r2SCAN meta-GGA run on In3Ga4P6As in R3m finished: formation energy from the elements = -0.41 eV per atom
r2SCAN+D3(BJ) run on In4Se3S in P3m1 finished: formation energy from the elements = -0.68 eV per atom
PET-OMat-S (machine-learned potential) run on MoWS2Te2 in P-6m2 (remark: doubtful: it includes the strain energy of another functional's geometry) finished: formation energy from the elements = -0.47 eV per atom
r2SCAN meta-GGA run on Co2ZnSn4 in R-3m finished: formation energy from the elements = 0.04 eV per atom
HSE06 hybrid DFT run on Al4Bi2SeS in I-4m2 finished: formation energy from the elements = -0.18 eV per atom
HSE06 hybrid DFT run on LiUFe4P4 in Cmmm (remark: doubtful: it includes the strain energy of another functional's geometry) finished: formation energy from the elements = -0.29 eV per atom
r2SCAN+D3(BJ) run on Cu3VO4 (copper(I) vanadate) in P-3m1 finished: formation energy from the elements = -1.34 eV per atom
HSE06 hybrid DFT run on Ta5Fe4Cu in P4/mmm (remark: doubtful) finished: formation energy from the elements = 0.12 eV per atom
GGA-PBEsol run on BaSrCd4O6 in C2/m finished: formation energy from the elements = -1.56 eV per atom
MACE-MPA-0 (machine-learned potential) run on Sr3Sc2O7 in I4/mmm finished: formation energy from the elements = -2.92 eV per atom
MACE-MPA-0 (machine-learned potential) run on Cu3AgO4 in P2 finished: formation energy from the elements = -0.59 eV per atom
MACE-MPA-0 (machine-learned potential) run on CuRhNi2Al2 in Amm2 finished: formation energy from the elements = -0.44 eV per atom